compound, symmetry, theory, result
CaNiO3, I4/mcm, r2SCAN, lattice parameter a 5.104 Å; c 7.742 Å; D_calc 4.834 g/cm³; avg. NN distance r_NN 1.975 Å; minimum distance between any two atoms 1.860 Å
YNiGe2, Cmcm, r2SCAN, lattice parameter a 4.094 Å; length of lattice vector b 16.64 Å; c 4.131 Å; D_calc 6.913 g/cm³; avg. NN distance r_NN 2.512 Å; minimum distance between any two atoms 2.285 Å